{"formula": "LiBaSb", "sg": "P63/mmc", "xc": "r²SCAN", "volumetric mass density [g/cc]": 4.58, "signed distance to the hull of all other phases (positive above) [meV atom⁻¹]": -67, "atomisation energy per atom [eV per atom]": 3.20}
{"formula": "TlAu2I3", "sg": "C2/m", "xc": "r²SCAN+rVV10", "volume per atom [A^3/atom]": 37.7}
{"formula": "KSc3O5", "sg": "R32", "xc": "GGA-PBE", "magnetic moment per atom [μB per atom]": 0.00}
{"formula": "LiLuRh", "sg": "Pnma", "xc": "GGA-PBE", "magnetic moment per atom [μB per atom]": 0.00}
{"formula": "Na4Pd7As6", "sg": "Im-3m", "xc": "r²SCAN", "computed energy gap [eV]": 0.00}
{"formula": "Ba3MoB2O9", "sg": "P1", "xc": "r²SCAN", "volumetric mass density [g/cc]": 4.95, "signed distance to the hull of all other phases (positive above) [meV atom⁻¹]": 45, "atomisation energy per atom [eV per atom]": 6.16}
{"formula": "Zr2RuPtSb2", "sg": "I-42d", "xc": "HSE", "computed energy gap [eV]": 1.68}
{"formula": "V3B4", "sg": "Immm", "xc": "r²SCAN", "volumetric mass density [g/cc]": 5.51, "atomisation energy per atom [eV per atom]": 6.42, "DOS at EF [per eV per atom]": 0.38, "expt.": "density 5.44 g/cm³ (D7b, Mn3B4 type, X-ray density)"}